- amorphous phase of Si2N2O, reaction Si-N + HBr → Si-Br + H-N of one molecule with one Si-N bond, one bond picked for low TS energy, r = 1.72 Å, attacked Si coordination: 1 O + 3 N, leaving N coordination: 3 Si (87°, 122° to the bond): r2SCAN on r2SCAN+rVV10 geometries (remark: the same calculation in r2SCAN+rVV10 missed its lab check on reaction energies; a learned potential made the glass; the attacked bond doesn't fully break) reaction energy relative to the gas-phase molecule and the pristine glass (negative = exothermic) 0.81 eV
- gas-phase dissociation SnH(NMe2) → SnH + NMe2: r2SCAN-D4//ωB97X-D3(BJ) (remark: not checked against measurements) bond dissociation energy (BDE) at 0 K 2.55 eV
- non-crystalline InGaZnO4 formed by cooling at 270 kelvin per picosecond, O atom (bonded to 2 In and 1 Zn; 3.45 Å from the defect) at an O vacancy holding one H (charge -1; as H on metal; the missing O was bonded to 1 In and 3 Zn; nearest metals In at 1.6 Å, In at 1.8 Å, Zn at 2.0 Å, Zn at 3.6 Å and In at 3.9 Å): DFT (r2SCAN) (remark: such values missed their lab check; a learned potential made the glass; metals trap two of the electrons, and in HSE06 such forms are almost never as stable as charge +1; includes a lasting rearrangement of the glass) nuclear quadrupole coupling constant C_Q of ¹⁷O 3.60 MHz, EFG tensor asymmetry 0.89
- gas-phase addition TS for RuO4 + BH3 → RuH(O)3(BH2O), spin multiplicity 1, reaction step 2/2: ωB97X-V (remark: spin-contaminated) imaginary frequency ν‡ (absolute value) 120 cm-1, length of the additional Ru-B bond between the two reactants 2.43 angstrom, Mayer bond order of the additional Ru–B bond between the two reactants 0.21, total Hirshfeld charge of the reactant 1 fragment 0.02 e, magnitude of the net spin population on the first reactant's atoms 0.07
- TaBr5 on the hydroxylated (0001) face of alpha-phase Al2O3 bearing 15.3 bridging OH nm⁻², coverage 0.73 per nm², reacted: TaOHBr5 (with OH from the surface, unbound): rev-vdW-DF2//r2SCAN+rVV10 (remark: not checked against measurements; other products may be lower) energy change on reactive adsorption of the gas-phase molecule (negative if exothermic) -1.19 eV
- zirconium monosilicide (ZrSi) in #63, randomly placed Si vacancies, 6.2 defects per 100 lattice sites, i.e. 12% of the Si sublattice: DFT (PBEsol) atomic RMSD from ideal lattice sites 0.05 angstrom, largest principal strain against the perfect crystal at equal volume (in any cell, uncertain by up to 2 points) 0.7 %
- Th-segregated Ir(111)/TiN(001) coincidence interface, 1 solute per 1.02 nm², 16:11 surface unit cell match, twist angle 4.3°, TiN strain 3.6% and 0.3%: DFT (PBEsol) (remark: the same calculation in r2SCAN missed its lab check; an idealized interface, with no sites tried inside the TiN) change in ideal work of separation per segregant atom, Rice-Wang thermodynamic model, segregant on the TiN fracture surface (negative if embrittling) 3.43 eV
- single Mo adatom on Cu(100) with Pt in a quarter of its top layer: r2SCAN+rVV10 (remark: functionals disagree on its spin; the added element's arrangement is assumed) d_min(adatom–Pt) at the lowest-energy adsorption site 2.56 angstrom, zad − z_top(clean) at the lowest-energy site 1.86 angstrom, Bader charge at the preferred adsorption site 0.53 e, Hirshfeld spin moment (absolute value) of the adsorbed atom at its global-minimum adsorption site 3.72 μ_B
- Cl-covered Si(001)-2×1, strained by +3.0% in its plane, reaction SiCl2(g) + Cl* → SiCl3* (insertion in a surface bond) at a surface Si atom, 2.51 nm² cell: ωB97M-V//r2SCAN+rVV10 with a CCSD(T) cluster correction (remark: not checked against measurements) adsorption energy of the reactant before it reacts (negative values mean binding) -0.28 eV, product energy referenced to the separated reactants -1.79 eV
- C14 CaMg2, r2SCAN-optimized geometry: HSE06 + Boltzmann transport with a constant mean free path (remark: the same calculation in r2SCAN missed its lab check) low-field Hall coefficient R0 for H ∥ a at T = 295 K 3.33 ×10⁻¹⁰ m³/C, low-field ordinary Hall coefficient RH at 295 K for B ∥ c 2.50 ×10⁻¹⁰ m³/C, directionally averaged low-field Hall coefficient R0 at T = 295 K 3.06 ×10⁻¹⁰ m³/C
- an isolated pair of neutral Cu and Hg atoms, lowest electronic state found, the interaction energy over the bare nuclei's repulsion: scalar-relativistic r2SCAN (remark: not checked against measurements) screening function at r = 2.4 Å -4.11e-05
- baddeleyite-type hafnium oxide, C replacing O, charge +3, spin 1/2, on the O site with 3 Hf at a mean 2.08 Å, about C1 symmetry, nucleus: Hf with 7 O at 2.07 to 2.20 Å, 2.91 Å from the atom with the most spin: DD-PBE0 on HSE06 geometries ∫(ρ↑ − ρ↓) dV over the atom's Voronoi cell 0.008 electrons